DFT results

formula  symmetry  system  method  isotropic ¹³C hyperfine coupling a [MHz]  axial ¹³C hyperfine coupling b (A∥ = a + 2b) [MHz]  net spin on the atom (in its Voronoi cell) [electrons]
4H-SiC  P63mc  F on C's site next to P on Si's site, 4H polytype, charge +1, spin 1/2, on the hexagonal site of Si and the quasi-cubic site of C, about C1 symmetry, nucleus: C with 1 P at 1.87 Å and 3 Si at 1.88 to 1.91 Å, 4.88 Å from the atom with the most spin  DD-PBE0 on HSE06 geometries  31.7  2.36  0.030